formula & symmetry & theory & result \\
\hline
ScIr4CuGa2 & P4/mmm & r2SCAN meta-GGA & Sc-site Vzz -0.31 ×10²¹ V/m²; quadrupole asymmetry parameter for scandium 0.00; magnitude of e²qQ/h at the Sc site 1.64 MHz; position of the highest-frequency peak in the scandium NQR spectrum 0.352 MHz; Cu-site Vzz 0.81 ×10²¹ V/m²; quadrupole asymmetry parameter for copper 0.00 \\
SrCaO2 & P4/mmm & r2SCAN meta-GGA & Sr-site Vzz -0.073 ×10²¹ V/m²; quadrupole asymmetry parameter for strontium 0.00; magnitude of e²qQ/h at the Sr site 0.536 MHz; position of the highest-frequency peak in the strontium NQR spectrum 0.089 MHz; Ca-site Vzz -0.079 ×10²¹ V/m²; quadrupole asymmetry parameter for calcium 0.00 \\
Zn2MnWN4 & I-42m & r2SCAN meta-GGA & Zn-site Vzz -0.47 ×10²¹ V/m²; quadrupole asymmetry parameter for zinc 0.21; magnitude of e²qQ/h at the Zn site 1.40 MHz; position of the highest-frequency peak in the zinc NQR spectrum 0.415 MHz; Mn-site Vzz 4.26 ×10²¹ V/m²; quadrupole asymmetry parameter for manganese 0.06 \\
RbTl2ZnBr5 & I4/mcm & r2SCAN+rVV10 & Rb-site Vzz -0.26 ×10²¹ V/m²; quadrupole asymmetry parameter for rubidium 0.00; magnitude of e²qQ/h at the Rb site 0.830 MHz; position of the highest-frequency peak in the rubidium NQR spectrum 0.415 MHz; Tl-site Vzz -9.49 ×10²¹ V/m²; quadrupole asymmetry parameter for thallium 0.27 \\
BaZn2GaP & I4mm & r2SCAN meta-GGA & P-site Vzz 3.37 ×10²¹ V/m²; quadrupole asymmetry parameter for phosphorus 0.00 \\
LaZn2Si2 & P4/mmm & r2SCAN meta-GGA & La-site Vzz 6.00 ×10²¹ V/m²; quadrupole asymmetry parameter for lanthanum 0.00; magnitude of e²qQ/h at the La site 29.9 MHz; position of the highest-frequency peak in the lanthanum NQR spectrum 6.41 MHz; Zn-site Vzz 3.13 ×10²¹ V/m²; quadrupole asymmetry parameter for zinc 0.82 \\
BiP2O7 & P2_1 & r2SCAN meta-GGA & Bi-site Vzz 11.0 ×10²¹ V/m²; quadrupole asymmetry parameter for bismuth 0.49; magnitude of e²qQ/h at the Bi site 112 MHz; position of the highest-frequency peak in the bismuth NQR spectrum 18.3 MHz \\
Nb4CoP & P4/mcc & r2SCAN meta-GGA & Nb-site Vzz 4.09 ×10²¹ V/m²; quadrupole asymmetry parameter for niobium 0.71; magnitude of e²qQ/h at the Nb site 31.6 MHz; position of the highest-frequency peak in the niobium NQR spectrum 5.05 MHz; Co-site Vzz 1.39 ×10²¹ V/m²; quadrupole asymmetry parameter for cobalt 0.00 \\
GaP2O6F & C2/c & r2SCAN meta-GGA & Ga-site Vzz 8.89 ×10²¹ V/m²; quadrupole asymmetry parameter for gallium 0.08; magnitude of e²qQ/h at the Ga site 36.8 MHz; position of the highest-frequency peak in the gallium NQR spectrum 18.4 MHz; P-site Vzz -5.39 ×10²¹ V/m²; quadrupole asymmetry parameter for phosphorus 0.95 \\
Ni2Al & Pnma & r2SCAN meta-GGA & Al-site Vzz -0.67 ×10²¹ V/m²; quadrupole asymmetry parameter for aluminum 0.36; magnitude of e²qQ/h at the Al site 2.39 MHz; position of the highest-frequency peak in the aluminum NQR spectrum 0.699 MHz \\
TiMo2GaC2 & P6_3/mmc & r2SCAN meta-GGA & C-site Vzz -0.48 ×10²¹ V/m²; quadrupole asymmetry parameter for carbon 0.00 \\
Ba2AuAl7 & P-4m2 & r2SCAN meta-GGA & Ba-site Vzz -2.18 ×10²¹ V/m²; quadrupole asymmetry parameter for barium 0.54; magnitude of e²qQ/h at the Ba site 12.4 MHz; position of the highest-frequency peak in the barium NQR spectrum 6.52 MHz \\
CuGa3As2Se2 & P-4m2 & r2SCAN meta-GGA & Cu-site Vzz -1.30 ×10²¹ V/m²; quadrupole asymmetry parameter for copper 0.00; magnitude of e²qQ/h at the Cu site 6.92 MHz; position of the highest-frequency peak in the copper NQR spectrum 3.46 MHz; As-site Vzz 0.61 ×10²¹ V/m²; quadrupole asymmetry parameter for arsenic 0.92 \\
Sc2AgC & R-3m & r2SCAN meta-GGA & Sc-site Vzz 1.73 ×10²¹ V/m²; quadrupole asymmetry parameter for scandium 0.00; magnitude of e²qQ/h at the Sc site 9.20 MHz; position of the highest-frequency peak in the scandium NQR spectrum 1.97 MHz; Ag-site Vzz -0.26 ×10²¹ V/m²; quadrupole asymmetry parameter for silver 0.00 \\
Y3ScS4 & Cmmm & r2SCAN meta-GGA & Sc-site Vzz 0.09 ×10²¹ V/m²; quadrupole asymmetry parameter for scandium 0.64; magnitude of e²qQ/h at the Sc site 0.471 MHz; position of the highest-frequency peak in the scandium NQR spectrum 0.097 MHz \\
C4H5CuN2S3 & P21/c & r2SCAN+rVV10 & Cu-site Vzz 4.02 ×10²¹ V/m²; quadrupole asymmetry parameter for copper 0.96; magnitude of e²qQ/h at the Cu site 21.4 MHz; position of the highest-frequency peak in the copper NQR spectrum 12.2 MHz \\
Hf2SnF11 & Ibam & r2SCAN meta-GGA & Hf-site Vzz -13.8 ×10²¹ V/m²; quadrupole asymmetry parameter for hafnium 0.53; magnitude of e²qQ/h at the Hf site 1124 MHz; position of the highest-frequency peak in the hafnium NQR spectrum 234 MHz; Sn-site Vzz 3.72 ×10²¹ V/m²; quadrupole asymmetry parameter for tin 0.16 \\
Ca8Al2Ge & Immm & r2SCAN meta-GGA & Al-site Vzz -1.57 ×10²¹ V/m²; quadrupole asymmetry parameter for aluminum 0.10; magnitude of e²qQ/h at the Al site 5.57 MHz; position of the highest-frequency peak in the aluminum NQR spectrum 1.67 MHz; Ge-site Vzz -7.98 ×10²¹ V/m²; quadrupole asymmetry parameter for germanium 0.71 \\
C8H22N8NiO10 & P-1 & r2SCAN+rVV10 & Ni-site Vzz 1.52 ×10²¹ V/m²; quadrupole asymmetry parameter for nickel 0.59; magnitude of e²qQ/h at the Ni site 5.94 MHz; position of the highest-frequency peak in the nickel NQR spectrum 3.14 MHz \\
ScAg8 & I4/mmm & r2SCAN meta-GGA & Sc-site Vzz -1.80 ×10²¹ V/m²; quadrupole asymmetry parameter for scandium 0.00; magnitude of e²qQ/h at the Sc site 9.57 MHz; position of the highest-frequency peak in the scandium NQR spectrum 2.05 MHz \\
ZrPtCuSi2 & I-4m2 & r2SCAN meta-GGA & Zr-site Vzz 1.07 ×10²¹ V/m²; quadrupole asymmetry parameter for zirconium 0.00; magnitude of e²qQ/h at the Zr site 4.54 MHz; position of the highest-frequency peak in the zirconium NQR spectrum 1.36 MHz; Cu-site Vzz 1.73 ×10²¹ V/m²; quadrupole asymmetry parameter for copper 0.00 \\
Zr5Pd & P4/mmm & r2SCAN meta-GGA & Pd-site Vzz -5.02 ×10²¹ V/m²; quadrupole asymmetry parameter for palladium 0.00; magnitude of e²qQ/h at the Pd site 80.0 MHz; position of the highest-frequency peak in the palladium NQR spectrum 24.0 MHz \\
Rb2RhF5 & P4/mmm & r2SCAN meta-GGA & Rb-site Vzz 3.00 ×10²¹ V/m²; quadrupole asymmetry parameter for rubidium 0.66; magnitude of e²qQ/h at the Rb site 9.67 MHz; position of the highest-frequency peak in the rubidium NQR spectrum 5.17 MHz; Rh-site Vzz 12.9 ×10²¹ V/m²; quadrupole asymmetry parameter for rhodium 0.00 \\
Mg4PdAl & I422 & r2SCAN meta-GGA & Mg-site Vzz -1.33 ×10²¹ V/m²; quadrupole asymmetry parameter for magnesium 0.86; magnitude of e²qQ/h at the Mg site 6.38 MHz; position of the highest-frequency peak in the magnesium NQR spectrum 1.73 MHz; Pd-site Vzz -3.55 ×10²¹ V/m²; quadrupole asymmetry parameter for palladium 0.00 \\
CrPHS & R3m & r2SCAN+rVV10 & Cr-site Vzz -5.27 ×10²¹ V/m²; quadrupole asymmetry parameter for chromium 0.00; magnitude of e²qQ/h at the Cr site 19.1 MHz; position of the highest-frequency peak in the chromium NQR spectrum 9.55 MHz; P-site Vzz -0.33 ×10²¹ V/m²; quadrupole asymmetry parameter for phosphorus 0.00 \\
Mg3MnTe4 & Pmn2_1 & r2SCAN+rVV10 & Mn-site Vzz 0.053 ×10²¹ V/m²; quadrupole asymmetry parameter for manganese 0.20; magnitude of e²qQ/h at the Mn site 0.419 MHz; position of the highest-frequency peak in the manganese NQR spectrum 0.125 MHz \\
SrPdV2O8 & P-3m1 & r2SCAN meta-GGA & Sr-site Vzz -11.5 ×10²¹ V/m²; quadrupole asymmetry parameter for strontium 0.00; magnitude of e²qQ/h at the Sr site 85.0 MHz; position of the highest-frequency peak in the strontium NQR spectrum 14.2 MHz; V-site Vzz 0.50 ×10²¹ V/m²; quadrupole asymmetry parameter for vanadium 0.00 \\
spinel cadmium chromium selenide & Fd-3m & r2SCAN meta-GGA & Cd-site Vzz 0.00 ×10²¹ V/m²; Cr-site Vzz -1.11 ×10²¹ V/m²; quadrupole asymmetry parameter for chromium 0.00; magnitude of e²qQ/h at the Cr site 4.02 MHz; position of the highest-frequency peak in the chromium NQR spectrum 2.01 MHz; Se-site Vzz 5.60 ×10²¹ V/m² \\
Rh3SnB & I4/mcm & r2SCAN meta-GGA & Sn-site Vzz -10.6 ×10²¹ V/m²; quadrupole asymmetry parameter for tin 0.00; B-site Vzz 0.21 ×10²¹ V/m²; quadrupole asymmetry parameter for boron 0.00; magnitude of e²qQ/h at the B site 0.208 MHz; position of the highest-frequency peak in the boron NQR spectrum 0.104 MHz \\
FeRhGe2 & Pmc2_1 & r2SCAN meta-GGA & Fe-site Vzz 4.74 ×10²¹ V/m²; quadrupole asymmetry parameter for iron 0.16; Rh-site Vzz 3.71 ×10²¹ V/m²; quadrupole asymmetry parameter for rhodium 0.44 \\
Ca2PaF11 & Ibam & r2SCAN meta-GGA & Ca-site Vzz 3.96 ×10²¹ V/m²; quadrupole asymmetry parameter for calcium 0.34; magnitude of e²qQ/h at the Ca site 3.91 MHz; position of the highest-frequency peak in the calcium NQR spectrum 0.828 MHz; Pa-site Vzz 32.2 ×10²¹ V/m²; quadrupole asymmetry parameter for protactinium 0.24 \\
Sr2Cu4Ga3Al & P-4m2 & r2SCAN meta-GGA & Sr-site Vzz 0.97 ×10²¹ V/m²; quadrupole asymmetry parameter for strontium 0.67; magnitude of e²qQ/h at the Sr site 7.12 MHz; position of the highest-frequency peak in the strontium NQR spectrum 1.14 MHz; Al-site Vzz -1.37 ×10²¹ V/m²; quadrupole asymmetry parameter for aluminum 0.00 \\